Q: What does HSE06 hybrid DFT give for a neutral H interstitial in HCrO2 (space group Cc) (32-atom cell)?
A: The calculated widest gap in the density of states around EF is 2.441 eV, the calculated energy separation between the highest filled and lowest empty states is 0.327 eV, the total spin moment per cell is 1 Bohr magnetons and the highest spin magnetic moment among all atomic sites is 3.117 Bohr magnetons.
As measured, HCrO2 (phase not stated) has an optical gap of 3.0 eV (n-type inner layer of passive film on Cr, pH 8.5 buffer, photocurrent spectroscopy).

Task: estimate the PET-MAD-S 1.6+D3(BJ) (machine-learned potential) result for CaFAt (space group #129).
Answer: Hill-averaged shear modulus GH 15.58 GPa, isotropic Young's modulus in the Voigt–Reuss–Hill (VRH) scheme 37.48 GPa, second-order elastic constant C11 73.97 GPa, second-order elastic constant C12 11.63 GPa, second-order elastic constant C13 6.78 GPa and second-order elastic constant C33 22.14 GPa

Task: estimate the r2SCAN meta-GGA result for Zr substituting for Ga in wurtzite GaN (space group P63mc) (1 in 18).
Answer: energy of substitution 0.13 eV

Task: estimate the r2SCAN meta-GGA result for Nb2Co7 (space group C2/m) (remark: doubtful).
Answer: wavenumber of the lowest-lying optical phonon at the Brillouin zone centre (negative if imaginary) 104.7 cm-1